First-principles data

Au3Ni5 (space group I4/mmm, tetragonal)
functional: PBEsol
density of states N(E) averaged over approximately E_F ± 0.2 eV: 1.576 states/eV per atom
DOS spin polarization near E_F: -76.64 %
largest atomic spin magnetic moment: 0.649 μ_B

Li2CuS2 (space group I-4)
functional: PBE
crystallographic density D_x: 2.759 g/cm^3
mean distance to the closest neighbouring atom: 2.362 Å
unit cell dimension a: 5.542 Å
unit cell dimension c: 11.10 Å

CuLiCl2 (space group R-3m, rhombohedral), at a pressure of 9 GPa
functional: r2SCAN+D3(BJ)
directional harmonic mean hole mass ⟨1/m_h*⟩⁻¹: 1.409 m0

Sb2O5 (space group P21/c), +0.8% biaxial strain in the (100) plane
functional: r2SCAN
electron band mass: 0.24 m0

Ir3PdGe4 (space group Pm, monoclinic)
functional: PBE
average of the 10 shortest interatomic distances from the Ir site: 2.737 Å

B1 InN, starting from the halite prototype
functional: PET-OMAD-S (machine-learned potential)
formation energy from the elements: 0.15 eV per atom
measured: InN (wurtzite, P63mc): formation enthalpy -4.6 kcal/mol, or -0.0997 eV/atom (298 K)

In8TeSSe6 (space group Cm, monoclinic)
functional: PBE+D3(BJ)
directional harmonic mean hole mass ⟨1/m_h*⟩⁻¹: 0.111 m0

NbSc5 (space group Pmm2, orthorhombic)
functional: PET-OMAD-S (machine-learned potential)
lowest zone-center optical phonon frequency (negative if imaginary): 79.01 cm⁻¹